Computed values

## ScRh4Ga3 (Pmmm), neutral Ga vacancy (next to 6 Ga and 8 Rh), 32-atom cell
r²SCAN results
mean radial displacement of the defect's first coordination shell (positive outward): -0.017 Å
maximum host-atom displacement: 0.098 Å

## cubic PbTe₂ (Pa-3)
WC results
calculated band gap: 0.24 eV

## orthorhombic TaPtSe₅ (Cmcm), 2D slab, thickness 1 layer
r2SCAN+D3(BJ) results
energy of cleavage: 0.38 J/m²

## tetragonal Rh₃Cu(100) surface (I4/mmm), slab thickness = 9.3 Å
EV93 results
vacuum work function: 4.36 eV

## tetragonal WPt₂Ni (I4/mmm)
GGA-PBEsol results
remark: without LO-TO splitting
highest phonon wavenumber at q = 0 (without LO–TO splitting): 212 cm-1

## monoclinic InGaBP₃(010) surface (Cm), slab thickness = 7.3 Å
r2SCAN+SOC results
remark: doubtful: it includes the strain energy of another functional's geometry
surface energy: 0.69 J/m²

## MnGa4 (R-3m), Ru substituting for Mn, 1 in 6
PBEsol+DMFT results
largest paramagnetic-state d-shell local moment at long times: 0.792 Bohr magnetons
largest instantaneous d-shell magnetic moment: 2.026 Bohr magnetons

## tetragonal Pt₃Al (I4/mcm), Al-site Li, dopant: Li, 25%
WC results
D(E) averaged from about 0.4 eV below to about 0.4 eV above E_F: 0.663 states/eV per atom

## ZnMoF6 (R-3), (11-20) surface, 7.8 Å film
r2SCAN+rVV10 results
vacuum work function: 6.11 eV

## HfCoSi (Pnma)
r²SCAN results
D(E) averaged from about 0.4 eV below to about 0.4 eV above E_F: 0.638 states/eV per atom

## tetragonal ScFe₄P₂ (P4₂/mnm)
GGA-PBEsol results
ΔH_f: -0.83 eV/atom

## Ag3Zn3In (P63/m), neutral In-on-Zn antisite, 28-atom cell, from the pure elements
r2SCAN+D3(BJ)+SOC results
remark: doubtful: it includes the strain energy of another functional's geometry
ΔE_f: 0.16 eV

## trigonal PbGeTeO₆(11-20) surface (P312), slab thickness = 10.2 Å
N12 results
remark: doubtful: it includes the strain energy of another functional's geometry
surface energy: 0.85 J/m²

## InGa2As2Sb (I-4m2), (100) surface, 8.4 Å film
LDA results
electron affinity (EA): 4.15 eV

## Y5Sb3 (P63/mcm), Pb substituting for Sb, 1 in 12
GGA-PBEsol results
substitutional energy: 1.08 eV

## orthorhombic CaSn₂S₄ (Ama2), neutral missing S atom (3-fold site), periodic cell with 28 atoms
r²SCAN results
calculated maximum bandgap in the neighbourhood of the Fermi energy: 1.595 eV
calculated ε(lowest unoccupied) − ε(highest occupied): 1.595 eV

## OsAl (Pm-3m), (110) surface, 6.4 Å film
LDA results
surface energy: 2.80 J/m²

## monoclinic PdAgCu₄Sn₂ (Pm), neutral missing Cu atom (site 3 of 4), periodic cell with 32 atoms
GGA-PBEsol results
D(E) averaged from about 0.4 eV below to about 0.4 eV above E_F: 0.324 states/eV per atom

## orthorhombic Mg₂HgS₃(010) surface (Fdd2), slab thickness = 12.1 Å
HSE12 results
remark: doubtful: it includes the strain energy of another functional's geometry
surface energy: 0.42 J/m²

## Ca2CdI6 (C2/m), neutral I vacancy (next to 2 Ca and 1 Cd), 27-atom cell
LDA results
remark: doubtful
total magnetization of the cell: 0.498 Bohr magnetons
maximum spin magnetic moment on a single atom: 0.103 Bohr magnetons

## monoclinic Zn₃SeTe₂(010) surface (Cc), slab thickness = 12.6 Å
GGA-PBEsol results
ionisation energy: 5.24 eV

## monoclinic Ca₂Ni₂Ga₃(001) surface (C2/m), slab thickness = 12.3 Å
r²SCAN results
vacuum work function: 3.57 eV

## tetragonal Y₂TiPd₉ (P4/mmm), neutral missing Y atom, 24 atoms per supercell, pure elements as reference
GGA-PBEsol results
ΔE_f: 5.55 eV

## cubic V₃Mn(110) surface (Fm-3m), slab thickness = 6.1 Å
r²SCAN results
surface energy: 3.04 J/m²